First-principles data

formula  case  functional  result
wurtzite AlN with Mg on 16.7% of the cation sites and Si on 16.7% of the cation sites  (0001) film at -1% biaxial strain, one quasi-random Al32Mg8Si8N48 cell  r²SCAN+rVV10  density 3.274 g/cm³; effective polar phonon frequency (perpendicular to c) 671 cm-1; effective polar phonon frequency (along c) 619 cm-1
monoclinic (P21/c) HfO<sub>2</sub> where Y and Sc occupy 3.12% and 3.12% of the cation sites and compensating vacancies occupy 1.56% of the O sites  zero stress, one Hf<sub>30</sub>YScO<sub>63</sub> special quasirandom structure (SQS)  r²SCAN+rVV10  density 9.794 g/cm³; effective polar phonon frequency 345 cm-1
wurtzite Al0.75Sc0.25N with B on 12.5% of the cation sites  stress-free, one quasi-random Al30Sc12B6N48 cell  r²SCAN+rVV10  density 3.354 g/cm³; effective polar phonon frequency (perpendicular to c) 579 cm-1; effective polar phonon frequency (along c) 494 cm-1
P42/nmc-phase HfO<sub>2</sub> with 25% Zr on the cation sublattice, dopants filling neighbouring cation planes one by one, the planes normal to the c axis of the polar phase  no external stress, supercell composition Hf<sub>24</sub>Zr<sub>8</sub>O<sub>64</sub>  r²SCAN+rVV10  density 9.461 g/cm³; effective polar phonon frequency 161 cm-1